Calculations on dilute boron at the germanium position (B_Ge) in tetragonal MnGaGe (space group P4/nmm, No. 129) with r²SCAN yield a solution energy referenced to the solute chemical potential at saturation of 2.09 eV and a solute-induced volume change of -12.1 Å³ per solute atom.
Calculations on aluminum dissolved at low concentration in cubic Ce3In (space group Pm-3m, No. 221) with r²SCAN (remark: it replaces In) yield a solution energy referenced to the solute chemical potential at saturation of 0.06 eV, a solute-induced volume change of -9.1 Å³ per solute atom and an impurity magnetic moment of -0.1 μB.
With r²SCAN, we obtain for copper dissolved at low concentration in hexagonal NiPtZn3Sn2 (space group P63/mmc, No. 194) (remark: it replaces Zn) a solution energy referenced to the solute chemical potential at saturation of -0.06 eV and a solute-induced volume change of -3.2 Å³ per solute atom.
With r²SCAN, we obtain for strontium dissolved at low concentration in hexagonal Rh2Al5 (space group P63/mmc, No. 194) (remark: it replaces Al) a solution energy referenced to the solute chemical potential at saturation of 2.26 eV and a solute-induced volume change of 17.3 Å³ per solute atom.
With r²SCAN, we obtain for chromium dissolved at low concentration in Cu2Sb-type MnAlGe (space group P4/nmm, No. 129) (remark: it replaces Mn) a solution energy referenced to the solute chemical potential at saturation of -0.02 eV, a solute-induced volume change of 0.6 Å³ per solute atom and an impurity magnetic moment of 1.8 μB.
With r²SCAN, we obtain for dilute boron at the carbon position (B_C) in cubic TiC a solution energy referenced to the solute chemical potential at saturation of 1.45 eV, a solute-induced volume change of 2.4 Å³ per solute atom and a vacancy–solute binding energy at the most strongly binding neighbor site of 0.02 eV.
Calculations on silicon dissolved at low concentration in orthorhombic SrRh2Ga2 (space group Fddd, No. 70) with r²SCAN (remark: it replaces Ga) yield a solution energy referenced to the solute chemical potential at saturation of -0.06 eV and a solute-induced volume change of -2.3 Å³ per solute atom.
Calculations on arsenic dissolved at low concentration in W5Si3-type V5Si3 with r²SCAN (remark: it replaces Si) yield a solution energy referenced to the solute chemical potential at saturation of -0.15 eV and a solute-induced volume change of 1.3 Å³ per solute atom.
Calculations on copper dissolved at low concentration in hexagonal Zr3Al3C5 (space group P63/mmc, No. 194) with r²SCAN (remark: it replaces Al) yield a solution energy referenced to the solute chemical potential at saturation of 1.49 eV and a solute-induced volume change of -0.9 Å³ per solute atom.
With r²SCAN, we obtain for indium dissolved at low concentration in hexagonal ZrP (space group P63/mmc, No. 194) (remark: it replaces P) a solution energy referenced to the solute chemical potential at saturation of 1.03 eV and a solute-induced volume change of 10.2 Å³ per solute atom.
Calculations on indium dissolved at low concentration in CuAl2-type Fe2B with r²SCAN (remark: it replaces Fe) yield a solution energy referenced to the solute chemical potential at saturation of 2.49 eV and a solute-induced volume change of 8.6 Å³ per solute atom.
With r²SCAN, we obtain for nickel dissolved at low concentration in tetragonal EuZn2Ge2 (space group P4/nmm, No. 129) (remark: it replaces Zn) a solution energy referenced to the solute chemical potential at saturation of -0.15 eV and a solute-induced volume change of -10.1 Å³ per solute atom.
Calculations on ruthenium dissolved at low concentration in cubic Tm6Cu16Al7 (space group Fm-3m, No. 225) with r²SCAN (remark: it replaces Cu) yield a solution energy referenced to the solute chemical potential at saturation of 0.32 eV and a solute-induced volume change of 1.9 Å³ per solute atom.
Calculations on a dilute Mn solute in AlB2-type ScB2 (space group P6/mmm) with r²SCAN (remark: it replaces Sc) yield a solution energy referenced to the solute chemical potential at saturation of 0.99 eV, a solute-induced volume change of -5.5 Å³ per solute atom and an impurity magnetic moment of 3.4 μB.
With r²SCAN, we obtain for phosphorus dissolved at low concentration in monoclinic BaIr2Si2 (space group P21/c, No. 14) (remark: it replaces Si) a solution energy referenced to the solute chemical potential at saturation of -0.13 eV and a solute-induced volume change of -2.4 Å³ per solute atom.
Calculations on tellurium dissolved at low concentration in CrB-type TaB with r²SCAN (remark: it replaces Ta) yield a solution energy referenced to the solute chemical potential at saturation of 6.40 eV and a solute-induced volume change of 6.5 Å³ per solute atom.
With r²SCAN, we obtain for rhodium dissolved at low concentration in orthorhombic CoB (space group Pnma, No. 62) (remark: it replaces Co) a solution energy referenced to the solute chemical potential at saturation of 0.62 eV and a solute-induced volume change of 4.8 Å³ per solute atom.
With r²SCAN, we obtain for calcium dissolved at low concentration in B20 CoSi (remark: it replaces Si) a solution energy referenced to the solute chemical potential at saturation of 3.96 eV and a solute-induced volume change of 13.2 Å³ per solute atom.
With r²SCAN, we obtain for vanadium dissolved at low concentration in rhombohedral ScRh3Si7 (space group R-3c, No. 167) (remark: it replaces Sc) a solution energy referenced to the solute chemical potential at saturation of 1.43 eV, a solute-induced volume change of -2.6 Å³ per solute atom and an impurity magnetic moment of 2.6 μB.
With r²SCAN+rVV10, we obtain for copper dissolved at low concentration in tetragonal LaScSb (space group I4/mmm, No. 139) (remark: it replaces Sb) a solution energy referenced to the solute chemical potential at saturation of 0.81 eV and a solute-induced volume change of -9.4 Å³ per solute atom.
With r²SCAN, we obtain for a dilute Ti solute on W's site in W2C (space group P-31m) a solution energy referenced to the solute chemical potential at saturation of -0.27 eV and a solute-induced volume change of -0.3 Å³ per solute atom.
With r²SCAN, we obtain for ruthenium dissolved at low concentration in rock-salt TiN (remark: it replaces Ti) a solution energy referenced to the solute chemical potential at saturation of 2.13 eV and a solute-induced volume change of 0.8 Å³ per solute atom.
Calculations on nickel dissolved at low concentration in MnP-type PdGe with r²SCAN (remark: it replaces Pd) yield a solution energy referenced to the solute chemical potential at saturation of 0.19 eV and a solute-induced volume change of -5.2 Å³ per solute atom.
Calculations on aluminum dissolved at low concentration in hexagonal Ti3Rh2In3 (space group P-62m, No. 189) with r²SCAN (remark: it replaces In) yield a solution energy referenced to the solute chemical potential at saturation of 0.76 eV and a solute-induced volume change of -4.7 Å³ per solute atom.
With r²SCAN, we obtain for calcium dissolved at low concentration in CaF2-type NiSi2 (remark: it replaces Si) a solution energy referenced to the solute chemical potential at saturation of 2.64 eV and a solute-induced volume change of 13.4 Å³ per solute atom.
With r²SCAN, we obtain for cobalt dissolved at low concentration in cubic Y2Ir2O7 (space group Fd-3m, No. 227) (remark: it replaces Ir) a solution energy referenced to the solute chemical potential at saturation of 0.17 eV, a solute-induced volume change of -5.8 Å³ per solute atom and an impurity magnetic moment of 0.1 μB.
Calculations on selenium dissolved at low concentration in CsCl-type NiAl with r²SCAN (remark: it replaces Al) yield a solution energy referenced to the solute chemical potential at saturation of 2.58 eV and a solute-induced volume change of 4.6 Å³ per solute atom.
Calculations on silicon dissolved at low concentration in eta-carbide-type Ti4Ni2O with r²SCAN (remark: it replaces Ni) yield a solution energy referenced to the solute chemical potential at saturation of 0.18 eV and a solute-induced volume change of 0.2 Å³ per solute atom.
Calculations on a dilute Pt solute in B2 FeCo (space group Pm-3m) with r²SCAN (remark: it replaces Co) yield a solution energy referenced to the solute chemical potential at saturation of 0.45 eV, a solute-induced volume change of 6.5 Å³ per solute atom and an impurity magnetic moment of 0.6 μB.
With r²SCAN, we obtain for aluminum dissolved at low concentration in tetragonal V3S (space group P42/nbc, No. 133) (remark: it replaces S) a solution energy referenced to the solute chemical potential at saturation of 0.77 eV and a solute-induced volume change of 6.3 Å³ per solute atom.
Calculations on phosphorus dissolved at low concentration in orthorhombic ordered TiGe0.25Si1.75 (space group I212121, No. 24) with r²SCAN (remark: it replaces Ge) yield a solution energy referenced to the solute chemical potential at saturation of 0.28 eV and a solute-induced volume change of -4.3 Å³ per solute atom.
Calculations on gold dissolved at low concentration in hexagonal Sc3CoGa5 (space group P-62m, No. 189) with r²SCAN (remark: it replaces Co) yield a solution energy referenced to the solute chemical potential at saturation of -0.57 eV and a solute-induced volume change of 9.5 Å³ per solute atom.